Simulation summary

Crystal & Symmetry & System & Method & Remark & Result \\
\hline
Hg$_5$S$_3$SeTe & R3m & -1.5% biaxial strain in the (0001) plane & PBEsol & - & energy relative to the unstrained cell 3.452 meV/atom; mean in-plane stress, positive in tension -1.291 GPa \\
Hf$_4$Co$_4$Ge$_7$ & I4/mmm & -1% biaxial strain in the (001) plane & PBE & - & energy relative to the unstrained cell 3.523 meV/atom; mean in-plane stress, positive in tension -3.779 GPa \\
O3-RhNaO$_2$ & - & +1.5% biaxial strain in the (0001) plane & MACE-MPA-0+D3(BJ) (machine-learned potential) & - & energy relative to the unstrained cell 4.181 meV/atom; mean in-plane stress, positive in tension 4.038 GPa \\
Cu$_2$Co & I4/mmm & +2% biaxial strain in the (110) plane & MEAM (force field) & - & energy relative to the unstrained cell 5.376 meV/atom; mean in-plane stress, positive in tension 3.507 GPa \\
ordered W$_{0.2}$Mo$_{0.8}$C & Amm2 & -0.8% biaxial strain in the (001) plane & MACE-MPA-0 (machine-learned potential) & - & energy relative to the unstrained cell 3.100 meV/atom; mean in-plane stress, positive in tension -6.069 GPa \\
Hg$_3$SeTe$_2$ & P3m1 & -1.2% uniaxial strain along [0001] & LDA & - & energy relative to the unstrained cell 0.832 meV/atom; uniaxial stress, positive in tension -0.688 GPa \\
CaH$_{12}$O$_6$Br$_2$ & P321 & -1% uniaxial strain along [0001] & MACE-MPA-0 (machine-learned potential) & - & energy relative to the unstrained cell 0.085 meV/atom; uniaxial stress, positive in tension -0.244 GPa \\
In$_2$Ag$_2$SSe$_3$ & C2 & -2.25% uniaxial strain along [100], other dimensions held & PBE & - & energy relative to the unstrained cell 2.704 meV/atom; uniaxial stress, positive in tension -1.312 GPa \\
Pd$_3$Co$_7$ & P3m1 & -0.5% uniaxial strain along [1-100] & MEAM (force field) & - & energy relative to the unstrained cell 0.218 meV/atom; uniaxial stress, positive in tension -1.130 GPa \\
PdCo & P-3m1 & -3% biaxial strain in the (0001) plane, other dimensions held & MEAM (force field) & not the ground state & energy relative to the unstrained cell 40.69 meV/atom; mean in-plane stress, positive in tension -18.29 GPa \\
PdCoOSe & R3m & -0.75% uniaxial strain along [0001] & CHGNet 0.3.0 (machine-learned potential) & - & energy relative to the unstrained cell 0.396 meV/atom; uniaxial stress, positive in tension -1.134 GPa \\
MoSiC$_2$ & P6$_3$mc & -1% uniaxial strain along [0001] & PET-OMat-S (machine-learned potential) & - & energy relative to the unstrained cell 1.208 meV/atom; uniaxial stress, positive in tension -3.149 GPa \\